Simulation summary

Compound & Symmetry & System & lab value & Functional & Remark & Mean electron effective mass [m_e] \\
\hline
YCoO$_{3}$ & R3c & - & - & PBE & doubtful & 3.07 \\
Si$_{2}$GeO$_{6}$ & C222 & +2% isotropic strain within the (100) plane & - & PBE+D3(BJ) & - & 0.54 \\
WMoS$_{4}$ & P$\bar{6}$m2 & - & - & GFN1-xTB (tight binding) & doubtful: it relaxed to a cell whose proportions differ from the given one's by over 8% & 0.85 \\
GeSiC$_{2}$ & P$\bar{4}$m2 & -1.5% isotropic strain within the (001) plane & - & PBE+D3 & - & 0.29 \\
Tl$_{3}$ClBr$_{2}$ & P$\bar{6}$m2 & +2.4% isotropic strain within the (0001) plane & - & PBE & - & 0.30 \\
ScAlO$_{3}$ & R3c & - & - & GLLB-SC & doubtful & 3.27 \\
chalcopyrite ZnGeP2 & I-42d & +1.5% uniaxial strain along [001] & - & PBEsol & - & 0.34 \\
MgZnHgTe$_{3}$ & Imm2 & - & - & SCAN & - & 0.08 \\
Ba3Zr2SnO9 & Cmmm & - & - & PBE & doubtful & 0.66 \\
CaZnO$_{2}$ & R3m & R3m configuration, 38% heteroatomic pairs & - & PBEsol & - & 0.37 \\
GeTi2O6 & C2 & - & - & PBE & doubtful & 1.84 \\
B3 AlAs & - & +1.5% [111] uniaxial strain, lateral dimensions fixed & unstrained AlAs (zincblende, F-43m): electron mass 0.35 m_e (300 K) & PBEsol & - & 0.32 \\
HfSi$_{5}$N$_{8}$ & R$\bar{3}$m & - & - & GFN1-xTB (tight binding) & doubtful & 2.84 \\
TiO$_{2}$-B & - & +3.6% [010] uniaxial strain, lateral dimensions fixed & unstrained TiO2 (anatase, I41/amd): electron mass 1 m_e (approximate) & PBE & doubtful & 2.49 \\
AuGaCl$_{4}$ & C2/m & 0.5 GPa & - & PBE+D3(BJ) & - & 0.41 \\
ScTaO$_{4}$ & P$\bar{4}$m2 & - & - & PBEsol & doubtful & 0.65 \\